Simulation summary

(20-25)[1-210] symmetric tilt grain boundary of hcp Zr
functional: r2SCAN meta-GGA
remark: may depend on the cell's size
nearest-neighbor Zr-Zr distance (shortest): 2.90 angstrom